1. GaAs, As on the Ga site (As(Ga)), charge +2, atom: As with 4 As at 2.48 Å, part of the defect: r2SCAN meta-GGA ground-state Bader charge of As 0.07 e